DD-PBE0 on HSE06 geometries gives Ca on Al's site next to interstitial H in α-Al2O3 in R-3c (charge -1, spin 1/2, about C1 symmetry, nucleus: Al with 6 O at 1.84 to 1.98 Å and 1 H at 1.91 Å, 1.91 Å from the atom with the most spin) (remark: this charge is never the stable one; the isotropic part lacks core polarization) an a_iso(²⁷Al) of -30.2 MHz and a ²⁷Al anisotropic hyperfine constant b (A∥ = a + 2b) of 3.26 MHz.

DFT-HSE06 gives Ba on Hf's site next to Ta on Hf's site in monoclinic HfO2 in P21/c (net spin 1 μB at charge +2 and 0 μB at charge +1) (remark: from an extrapolated curve; such values missed their lab check) a Franck–Condon relaxation energy in charge state +2 after a vertical transition from charge state +1 of 1.06 eV and a HR factor, q = +2, starting at the q = +1 geometry of 34.

r2SCAN+rVV10 with HSE06 band edges gives Au substituting for Mo (AuMo) in orthorhombic molybdic oxide (remark: a charge may not be stable; the carriers may be the host's own) a minimum stable charge q_min of -5 e.

HISS gives Ag substituting for Zr (AgZr) in baddeleyite (zirconium oxide) (total magnetization (μB): 1 for q = -2, 0 for q = -3) (remark: the host also self-traps holes; such values missed their lab check) an E_em^vert (h⁺ capture, initial q = -3) of 2.10 eV and a Franck-Condon photoionization energy for hole release from charge -2 of 4.72 eV.

r2SCAN ΔSCF on r2SCAN+rVV10 geometries predicts that a Co atom (in C6H5CoO; bonded to 6 C, and to 2 Ni of the surface) of the adsorbed product of the step CoCp(CO)2 → Co(C5H5)(CO)* + CO* on clean (111) surface of nickel (at a coverage of 1.20/nm²) (remark: not checked against measurements; the product may have lower forms; about the mean of a spin-split line; less sure for a transition metal in a compound) has a core-level Co 2p3/2 binding-energy shift (relative to Co bonded to 7 C in gaseous CoCp(CO)2, after adding the adsorbate-free surface's work function) of -2.94 eV, an initial-state part of the Co 2p3/2 shift (relative to Co bonded to 7 C in gaseous CoCp(CO)2, after adding the adsorbate-free surface's work function) of 0.26 eV and a final-state (screening) part of the Co 2p3/2 shift (relative to Co bonded to 7 C in gaseous CoCp(CO)2, after adding the adsorbate-free surface's work function) of -3.20 eV.

r2SCAN+rVV10 predicts that an individual V atom on the (100) surface of Ir (remark: this method missed its lab check on barriers) has a hopping barrier along the easiest diffusion direction of 1.068 eV and a surface exchange barrier of 1.239 eV.

r2SCAN+rVV10 predicts that the band of the symmetric Si-C stretch of CH3 bonded to Si (mixed with the symmetric Si-O stretch of O bonded to two Si; one mode per cell) at the reacting site after the step O-H* + SiMe3(NMe2) → O-SiMe3* + HNMe2 on α-quartz SiO2(0001) with 9.7 geminal silanols per nm² (1.4 nm² cell) (remark: the product may have lower forms; less sure, as it couples to atoms that were held) has a portion of the band attributable to the stated motion of 72 %.

DFT-HSE06 gives a Ti vacancy (VTi) in anatase titanium(IV) oxide in I41/amd (N↑ − N↓ equivalent to 2 μB at q = 0 and 1 μB at q = -1, higher-lying local minimum at q = -1) (remark: one charge is never the lowest (negative U); from an extrapolated curve; such values missed their lab check) a Franck–Condon relaxation energy in charge state -1 after a vertical transition from charge state 0 of 1.89 eV and a HR factor, q = -1, starting at the q = 0 geometry of 41.

HSE06-D3(BJ)//r2SCAN+rVV10 gives the ligand transfer Cl* + Zn(CH3)2 → CH3* + ZnCl(CH3), which hands CH3 to a top Ni atom (originally bonded to 5 Cl) on NiCl2 (10-14) (periodic surface cell, 1.44 nm² in area) (remark: r2SCAN+rVV10 missed its lab check on barriers; a lower path may exist; its electronic state is in doubt; no saddle was found; the product has a lower form) an activation energy from the adsorbed state of 2.04 eV and an overall barrier height with desorption, max(E_j − E_i) for state j after state i of 2.04 eV.

rev-vdW-DF2 gives an ordered monolayer of the thiol C12H26S (R-SH → RS* + ½ H2, R = dodecyl) on bare Ru(10-10) (4.36 molecules per nm², 1 per cell) (remark: this kind of calculation missed its lab check; such tilts were far too large) a tilt angle of the tails relative to the surface normal of 40 degrees.

DD-r2SCAN predicts that Mg on Si's site next to a vacancy of Si in 4H-SiC in P63mc (on the quasi-cubic site of Si and the quasi-cubic site of Si, net spin 1 μB at charge -1 and 2 μB at charge -2, in a metastable form at charge -2) (remark: the same atoms are lower as another defect; may be a broken-symmetry spin state; the spin is unsure; the pair isn't bound at some charges; such values missed their lab check) has a Franck–Condon relaxation energy in charge state -1 after a vertical transition from charge state -2 of 0.50 eV and a Franck–Condon relaxation energy in charge state -2 after a vertical transition from charge state -1 of 0.71 eV.

DFT-r2SCAN predicts that a Zn atom (bonded to 4 O; 3.10 Å from the defect) at interstitial H (charge +1; as a hydroxyl; nearest metals Zn at 2.4 Å, Ga at 2.5 Å, Ga at 2.5 Å, In at 2.7 Å and In at 2.8 Å) in a-In–Ga–Zn–O with cation ratio In:Ga:Zn = 1:4:1 (remark: not checked against measurements; a learned potential made the glass; without the cell's charged background, about 0.2 eV higher per unit of positive charge; with the core hole its sign may differ) has an initial-state chemical shift of the Zn 1s binding energy from its mean in the defect-free film of 0.04 eV and a defect-induced initial-state shift in the Zn 1s binding energy of the same atom of 0.16 eV.

DFT-HSE06 predicts that a Zn dopant on a B site in cubic BN (charge state 0, total spin 1/2, approximate point group C3v) has a total spin population on the B atoms of -0.01 electrons, a total spin population on the N atoms of 0.92 electrons and a total spin population on the Zn atoms of 0.09 electrons.

LAK on r2SCAN geometries predicts that an O atom (bonded to 1 In and 3 Zn; 3.03 Å from the defect) at interstitial H (charge +1; as a hydroxyl; nearest metals Zn at 2.4 Å, In at 2.5 Å, Zn at 2.5 Å, In at 2.6 Å and Zn at 3.0 Å) in amorphous In-Zn-O with In:Zn = 1:3 (remark: such values missed their lab check; a learned potential made the glass) has a ¹⁷O NMR quadrupolar coupling parameter C_Q of -2.05 MHz.

DFT-HSE06 gives a defect pair of In substituting for Sn and In substituting for Sn (InSn–InSn) in rutile tin(IV) oxide in P42/mnm (charge +1, spin 3/2, about C1 symmetry, nucleus: Sn with 6 O at 2.00 to 2.13 Å, 2.13 Å from the atom with the most spin) (remark: a lower, rearranged state exists; a state with opposed spins is lower; the ground state is unsure; the isotropic part lacks core polarization) a principal ¹¹⁹Sn hyperfine coupling constant of smallest magnitude of 45.1 MHz, a principal ¹¹⁹Sn hyperfine coupling constant of intermediate magnitude of 47.5 MHz and a tin-119 hyperfine tensor eigenvalue with the largest absolute value of 52.2 MHz.

PW6B95-D3(BJ)//ωB97X-D3(BJ) predicts that the product adduct in the gas-phase ligand-exchange reaction of IrCl(CO)3 with Al(C2H5)3 to give Ir(C2H5)(CO)3 and Al(C2H5)2Cl (calculated as a singlet) (remark: not checked against measurements) has a H(298 K) − ΣH(free reactants, 298 K) of -141.3 kJ/mol.

DFT-r2SCAN gives a Ga atom (bonded to 4 O; 3.87 Å from the defect) at interstitial H (charge +1; as a hydroxyl; nearest metals Ga at 2.4 Å, Zn at 2.5 Å, Zn at 2.6 Å, Ga at 2.8 Å and Ga at 3.1 Å) in amorphous Ga-Zn-O with Ga:Zn = 2:1 (remark: such values missed their lab check; a learned potential made the glass) a ⁷¹Ga quadrupolar coupling constant C_Q of 23.4 MHz and an asymmetry parameter of the nuclear quadrupole interaction of 0.87.

HSE06 on r2SCAN+rVV10 geometries gives wz-GaN:Zn,W with 25% Zn and 8.33% W as percentages of all cation sites (cell relaxed to zero stress, single Ga32Zn12W4N48 SQS, lowest-energy polarization inversion path found with no imposed uniformity, 48 f.u.) a calculated bandgap energy (at the transition state) of 1.05 eV.

RPBE//rev-vdW-DF2 gives the reaction Al(CH2CHCH2)I2* → Al(CH2CHCH2)I* + I* on Al-terminated Ni2Al3(10-11) a forward barrier E_a,fwd, referenced to the adsorbed reactant of 0.32 eV and an E_TS relative to the gas-phase reactant of -1.66 eV.

LAK on r2SCAN geometries gives a Zn atom (bonded to 4 O; 2.51 Å from the defect) at interstitial H (charge -1; as a hydroxyl; nearest metals Zn at 2.4 Å, Zn at 2.5 Å, Zn at 2.5 Å, Zn at 2.8 Å and Zn at 3.1 Å) in amorphous Ga-Zn-O with Ga:Zn = 1:5 (remark: such values missed their lab check; a learned potential made the glass; it may ionize in a larger cell; metals trap two of the electrons, and in HSE06 such forms are almost never as stable as charge +1) a ⁶⁷Zn C_Q of -19.6 MHz.

DFT-PBEsol predicts that wurtzite Zn0.67Mg0.33O with 4.17% Be on the cation sublattice (unstressed, disorder represented by a single Zn30Mg16Be2O48 quasirandom cell) (remark: not checked against measurements) has a thickness-extensional coupling factor squared, k_t² of 10.9 %.

r2SCAN+rVV10//rev-vdW-DF2 gives Ta(CH3)(NH)Cl on N-terminated ε-TaN(10-11) (remark: the same calculation in rev-vdW-DF2 missed its lab check; some starts fell apart, so it may be short-lived) an energy of formation from Ta(s), CH4(g), HCl(g), NH3(g) and H2(g) of -4.17 eV.

PBEsol with a finer k-mesh on r2SCAN+rVV10 geometries predicts that tetragonal (P4mm) KNbO3(001) sandwiched between short-circuited Pt(001) electrodes (16 cation layers, NbO2-terminated bottom and KO-terminated top, fcc Pt strained to match the film, abrupt interfaces, single domain, polarization up after spontaneous reversal from down) (remark: the same calculation in HSE06 missed its lab check; a band edge is near the Fermi level in r2SCAN+rVV10, so carriers may spill into the film) has an electron barrier height for polarization directed away from the interface of -0.01 eV, an n-type SBH (polarization into the interface) of 0.03 eV, a φ_Bp at the interface where P points from the electrode into the film of 1.57 eV and a φ_Bp at the interface where P points from the film into the electrode of 1.52 eV.

r2SCAN+rVV10 gives Mn_2 cluster on the clean GaAs(110) surface (most stable 3D or vertical isomer) (remark: an atom lies within the surface; the heaped form may be barely stable, or a saddle) a shortest Mn-Mn distance in the cluster of 3.19 Å, a minimum distance to surface As atoms of 2.44 Å, a cluster net charge from Bader analysis of 1.60 e, a Hirshfeld net spin population N↑ − N↓ of the cluster of 0.6 μ_B and an adhesion energy of the cluster to the support, without cluster relaxation energy (positive = attractive) of 4.56 eV.